Calculated properties

According to PBEsol on HSE06 geometries, Si on Ge's site next to a vacancy of Ge in rutile GeO2 [P42/mnm] (charge -2, spin 1, about C1 symmetry, nucleus: Ge with 6 O at 1.85 to 1.91 Å, 1.91 Å from the atom with the most spin) has a ⁷³Ge quadrupolar coupling constant of 10.3 MHz and a Voronoi spin population of the atom of -0.007 electrons.